DFT results

LiBa2CuP2 in P-6m2, Zn substituting for Li, 1 in 4; PBEsol+D3(BJ) (remark: doubtful: it includes the strain energy of another functional's geometry); substitution energy 0.6 eV
LuNaSe$_2$ in #166, (11$\bar{2}$0)-oriented surface, thickness t = 6.0 Å; r2SCAN+SOC; ionization potential 4.7 eV
Co$_3$GeMn$_2$ in #164; DFT-PBEsol (remark: without LO-TO splitting); highest zone-center phonon frequency 283 cm⁻¹
Ag$_4$Au$_4$Li$_3$ in #8; DFT-r2SCAN; formation energy -0.3 eV per atom